First-principles data

Pd₈ZnIn₂ (space group C2/m), (110)-oriented surface, 7.8 Å thick / r²SCAN / E_vac − EF 4.46 eV
rock-salt magnesium selenide (space group Fm3̄m), Be(Mg) defect, substituted fraction x = 1/27 / r²SCAN / substitution energy 2.28 eV
CaHOAt (space group C2/m), Se substituting for At, 1 in 8 / DD-RSH-CAM (remark: doubtful) / net μ_spin per cell 0.000 μ_B / highest spin moment of any atom 0.254 μ_B
MnAgZn (space group P4/nmm) / DFT-LDA / D(E) averaged from about 0.4 eV below to about 0.4 eV above EF 0.607 states/eV per atom
In5Bi (space group R32) / HSE / D(E) averaged from about 0.2 eV below to about 0.2 eV above EF 0.404 states/eV per atom
MoMnGaC (space group P-3m1), (11-20) surface, 7.4 Å film / HSE / D(E) averaged from about 0.2 eV below to about 0.2 eV above EF 0.296 states/eV per atom / DOS spin polarization near EF 21.11 % / highest spin moment of any atom 3.542 μ_B
NbAgGe₂ (space group P4/nmm) / r²SCAN / D(E) averaged from about 0.4 eV below to about 0.4 eV above EF 0.299 states/eV per atom
Y6PtZn5 (space group Cmmm) / HSE / calculated band gap Eg 0.00 eV
Au₃Ag₅In₄ (space group P3m1) / r2SCAN+SOC / D(E) averaged from about 0.4 eV below to about 0.4 eV above EF 0.290 states/eV per atom
YRuRh₂C (space group Cmmm), Ir(Rh) defect, substituted fraction x = 1/12 / HSE / D(E) averaged from about 0.4 eV below to about 0.4 eV above EF 0.388 states/eV per atom
BaFeTeO₆ (space group P312) / r²SCAN (remark: doubtful) / electron effective mass m* 1.64 mₑ
ordered Sc₀.₅Al₀.₅N (space group P3m1) / r2SCAN+rVV10 / calculated maximum gap around the Fermi energy 3.423 eV / calculated gap between the highest occupied and lowest unoccupied levels 3.423 eV
LuScS₂Br₂ (space group Pmm2) / r2SCAN+D3(BJ) / formation energy from the elements -2.31 eV/atom
Na2CdSiSe4 (space group I-42m), neutral Cu interstitial, 32-atom cell, from the pure elements / HSE (remark: doubtful: it includes the strain energy of another functional's geometry) / defect formation energy 2.12 eV
ZrTiNbN3 (space group I4mm), neutral Nb-on-Zr antisite, 30-atom cell, from the pure elements / r²SCAN / defect formation energy 1.55 eV
Pd₄Ni₅ (space group I4/mmm), (100)-oriented surface, 7.8 Å thick / HSE / net magnetization 0.68 μB per atom
La2Cu3AuAs4 (space group P-4m2), neutral La vacancy, 40-atom cell / vdW-DF2 / D(E) averaged from about 0.4 eV below to about 0.4 eV above EF 0.270 states/eV per atom
La₂Rh₂Pd (space group P4/mbm), (101)-oriented surface, 6.9 Å thick / r2SCAN+SOC / E_vac − EF 2.71 eV
Zr₄PdAu (space group P4/mmm) / GGA-PBEsol / D(E) averaged from about 0.2 eV below to about 0.2 eV above EF 0.535 states/eV per atom / G_VRH 49.18 GPa / E_Hill 131.4 GPa / elastic constant C11 205.1 GPa / elastic constant C12 85.73 GPa / elastic constant C13 117.7 GPa
NbWRuCo₅ (space group Pmm2), V(W)× defect, vs. pure elements, 32 atoms/cell / HSE (remark: doubtful: it includes the strain energy of another functional's geometry) / defect formation energy 3.95 eV
NiBi2F8 (space group C2/m), sheet, 1 layer / HSE (remark: not the ground state) / EA 3.87 eV
Hf2MoFe3 (space group R-3m), W substituting for Mo, 1 in 4 / PBEsol+DMFT (remark: not the ground state) / largest long-lived d-shell local moment in the paramagnetic state 0.441 μ_B / maximum instantaneous local moment of a d shell 1.838 μ_B
Y₃MnAl₃Ge₂ (space group P6̄2m), Y(Al)× defect, vs. pure elements, 27 atoms/cell / r²SCAN (remark: not the ground state) / defect formation energy 1.34 eV
NaMoO2 (space group P-1), Ta substituting for Mo (site 2 of 2), 1 in 8 / HSE / substitution energy -0.94 eV